First-principles data

RbBa3O2 (Pmmn) was studied in r2SCAN, where its width of the clear window above the lowest plasmon equals 1.26 eV, its width of the hyperbolic range of photon energy equals 0.00 eV, its chroma C* equals 54, its lightness L* equals 60, its redness a* equals 2 and its yellowness b* equals 54.
Within r2SCAN, CoYGe₂ (Cmcm) is found to have a shear modulus of 45 GPa and a Young's modulus of 120 GPa.
Al₅GaSc₂ (P4/mmm) was studied in PBEsol, where its resistivity at 300 K of a square wire 8 nm wide equals 27.1 μΩ cm.
The (100) surface of Al₃GaZn₁₂Sb₈Te₁₀ (P1) was studied in r2SCAN (remark: may be polar), where its surface energy equals 0.45 J/m².
Within r2SCAN+rVV10, Ga₂AuAgTe₄ (Pc) is found to have a volume of 29.8 Å³ per atom.
Within r2SCAN, the (010) surface of BeSiO₃ (Ibam) is found to have a surface energy of 1.57 J/m².
Within strained cells' levels (r2SCAN, without spin-orbit coupling), PbCsSb (P3m1) (temperature: 600, bands: hse06, carriers: holes, doping: 19) is found to have a holes' deformation potential of 0.4 eV.
2H-SnS₂ (P3̄m1) was studied in vdW-DF-cx, where its net magnetic moment equals 0.00 μB per atom.
Within r2SCAN, AlCo₄Fe₅ (P4/m) is found to have a largest atomic moment of 2.94 μB, a magnetisation of 2.01 T, a size of the spin polarisation at Fermi level of 14 % and a lead of parallel spins over the best other order of 159 meV per magnetic atom.
NiMg₂O₃ (P6₃/mmc) was studied in r2SCAN+U, where its formation energy equals -2.43 eV per atom.
Within r2SCAN, Sc4Sb3Se (Cmmm) is found to have a volume of 24.2 Å³ per atom.
Zn₅MgAs₄ (I4₁cd) (temperature: 300) was studied in Boltzmann equation in r2SCAN+rVV10, where its mean width of the phonons, as a share of their frequency, in r2SCAN with dispersion forces at 300 K equals 10.7 %.
Tl₂GaSnAs₃O₁₂ (P2₁3) was studied in r2SCAN, where its net magnetic moment equals 0.00 μB per atom.
CrMg₃Na₆Si₂O₁₂ (P1) was studied in r2SCAN+U (remark: the magnetic order is undecided), where its net magnetic moment equals 0.08 μB per atom.
The (101̄) surface of Sn₂In₈O₁₅ (C2/c) was studied in r2SCAN, where its work function equals 4.24 eV.
Within r2SCAN+rVV10, CrCuPbS₃ (Pnma) is found to have a density of 6.19 g/cm³ and a cohesive energy of 4.07 eV/atom.
Zn(OH)2·H2O (P1) was studied in r2SCAN, where its shear modulus equals 13 GPa and its Young's modulus equals 33 GPa.
Within r2SCAN, Re₂Mo₄Mg₅O₂₄ (P1̄) is found to have a net magnetic moment of 0.00 μB per atom.
Al₄PtNi₃ (P4/mmm) was studied in r2SCAN, where its net magnetic moment equals 0.00 μB per atom.
Within HSE06, ZrSc₂O₅ (Cmcm) (temperature: 300) is found to have a lattice thermal conductivity along c at 300 K by the Boltzmann equation in HSE06 of 14.92 W/(m K).
SnGaCo₄MnCr (P4/mmm) was studied in r2SCAN, where its formation energy equals -0.08 eV per atom.
Within G0W0@r2SCAN (with r2SCAN's spin-orbit coupling added), HfO₂ (Pbcn) is found to have a calculated least direct gap by G0W0 with spin-orbit coupling of 7.05 eV and a calculated excess of the least direct gap over the band gap by G0W0 with spin-orbit coupling of 0.05 eV.
When TiK2Cl6 (Fm-3m) is measured, the density is 2.4 g/cm³ (298 K). Within r2SCAN+U+rVV10, TiK₂Cl₆ (P2₁/c) (NM calculation) is found to have a density of 2.46 g/cm³.
Within r2SCAN+U, αII-VO₅P is found to have a shear modulus of 43 GPa and a Young's modulus of 97 GPa.